Cu4Zn3Al2 in P-3m1 by PET-OMat-S (machine-learned potential) => formation energy per atom -0.12 eV atom⁻¹
Ca6Cu2Au in P-31m by PET-MAD-S 1.6 (machine-learned potential) => Hill-averaged shear modulus GH 11.43 GPa, Young's modulus (Voigt–Reuss–Hill average) 30.55 GPa, C11 43.14 GPa, C12 24.59 GPa, C13 24.88 GPa, C33 45.47 GPa
(010) NbWMo4 surface in Cmm2, d_slab = 11.2 Å by HSE06 (remark: doubtful: it includes the strain energy of another functional's geometry) => surface energy 3.22 J m-2
CrPd3Au in C2/c by HSE06 (remark: not the ground state) => DOS near EF (about ±0.2 eV) 0.314 states/eV per atom, spin polarization P close to the Fermi level 10.11 %, maximum local spin moment 3.706 μ_B
(001) ReSeTe surface in F-43m, d_slab = 15.3 Å by r2SCAN+rVV10 => vacuum work function 4.73 eV
Sr2PtNi3Ge4 in C222, Cu-on-Ni substitution (Cu_Ni) (4-fold site), substitution level 1/9 by PBEsol => DOS near EF (about ±0.4 eV) 0.540 states/eV per atom
Ti2W2N3 in I4/mmm, neutral W interstitial, 35-atom cell, from the pure elements by r2SCAN+SOC (remark: doubtful: it includes the strain energy of another functional's geometry) => formation enthalpy 9.90 eV
Mo2Ru3Co3 in P-6m2, neutral Mo vacancy (V_Mo) (site 1 of 2), 24 atoms/cell by r²SCAN => DOS near EF (about ±0.4 eV) 0.942 states/eV per atom, spin polarization P close to the Fermi level -29.83 %, net μ_spin per cell 14.1 μ_B, maximum local spin moment 1.723 μ_B
LaNiSb in P63/mmc, (11-20) surface, 4.4 Å film by r2SCAN+rVV10 => surface energy 1.21 J m-2
(010) Pd4Au7 surface in P-1, d_slab = 9.7 Å by SevenNet-l3i5 (machine-learned potential) => surface energy 1.06 J m-2
YGaSe2 in R-3m, (11-20) surface, 4.0 Å film by PET-OMat-S (machine-learned potential) => surface energy 0.40 J m-2
Y2FeIr4P3 in C222, Co-on-Ir substitution (Co_Ir) (site 2 of 3), substitution level 1/12 by PBEsol+DMFT => maximum PM-phase persistent d-shell moment 2.186 μ_B, largest instantaneous d-shell magnetic moment 2.502 μ_B
Hf2ScPt2Ag3 in Amm2 by PBEsol => bulk modulus B0 132 GPa
CuFeCoSnGe in Pmma by PET-OMat-S (machine-learned potential) (remark: doubtful: the cell and its end members may not have kept one structure) => ΔE_mix vs. Pmma CuFeCoGe2 and Pmma CuFeCoSn2 21.52 meV atom⁻¹
Sc2IrAl in Fm-3m, Y-on-Sc substitution (Y_Sc), substitution level 1/16 by r²SCAN => DOS near EF (about ±0.4 eV) 0.377 states/eV per atom
Fe15Pd in Pm-3m, neutral antisite Pd on the Fe sublattice (Pd_Fe) (site 4 of 4), 32 atoms/cell by N12 => DOS near EF (about ±0.4 eV) 0.937 states/eV per atom, spin polarization P close to the Fermi level -14.20 %, net μ_spin per cell 73.58 μ_B, maximum local spin moment 2.549 μ_B
(010) LaCrS3 surface in Pnma, d_slab = 5.7 Å by r²SCAN => E_vac − E_VBM 5.15 eV
ZrIn6 in Fm-3m by r²SCAN => cell parameter a 8.906 angstrom
Ti3InN in Pm-3m, Y-on-Ti substitution (Y_Ti), substitution level 1/24 by LDA (remark: doubtful) => net μ_spin per cell 0.011 μ_B, maximum local spin moment 0.001 μ_B
PdAu in C2/m by vdW-DF3-opt1 (remark: doubtful: the average over energy may be far from the value at the Fermi level itself, and can even change the other way) => DOS near EF (about ±0.4 eV) 0.975 states/eV per atom
V2PdAuS4 in P-3m1, Sn-on-vanadium substitution (Sn_V), substitution level 1/8 by PBEsol => cell parameter a 3.197 angstrom, c-axis length 14.97 angstrom, ⟨dNN⟩ (dopant site, 6-fold coordination) 2.497 angstrom, relative change in volume per atom 5.702 %
La2IrNi4Sb3 in P-4m2, neutral Ni vacancy (V_Ni) (site 1 of 3), 30-atom supercell, referenced to the pure elements by PBEsol => formation enthalpy 0.38 eV
Zr4N in Pm-3m, neutral Zr vacancy (V_Zr) (12-fold site), 40 atoms/cell by vdW-DF3-opt2 => DOS near EF (about ±0.4 eV) 0.854 states/eV per atom
FePt2Ni8 in C2/m, (100) surface, 6.2 Å film by PBEsol => net magnetic moment μ 0.86 μ_B/atom
Ta5W5Mo2 in C2/m, neutral Ta vacancy (next to 2 Mo, 2 Ta and 4 W), 36-atom cell by r2SCAN+D3(BJ)-ATM => DOS near EF (about ±0.4 eV) 0.609 states/eV per atom
BiIn3S6 in P21/m by PET-OMat-S+D3(BJ) (machine-learned potential) => softest optical mode frequency at q = 0 (negative if unstable) 30.90 cm^-1
HfTi3P5 in Cm by r²SCAN => V/N 17.5 Å³/atom
HfZr2AlC in Cmc21 by PBEsol => V/N 17.5 Å³/atom
Y3RhPd2InSn2 in Amm2, (110) surface, 5.3 Å film by r²SCAN => surface energy 1.40 J m-2
Mg2AsP7 in P1 by PBEsol (remark: doubtful: the gap is so narrow that the bands may be inverted) => mh* (harmonic average over directions) 0.312 m_0
(110) SrZnGa2 surface in Cmcm, d_slab = 8.5 Å by PBEsol => vacuum work function 2.39 eV
Pb3SnO6 in R-3, Bi substituting for Sn, 1 in 4 by HSE06 => computed widest gap in the density of states around EF 0.987 eV, computed energy separation between the highest filled and lowest empty states 0.000 eV